In<sub>2</sub>SeTe, freestanding sheet, uniaxial strain ε<sub>yy</sub> = -2%, y in-plane and ⊥ shortest lattice vector by DFT-PBEsol (remark: doubtful) → electron affinity 4.12 eV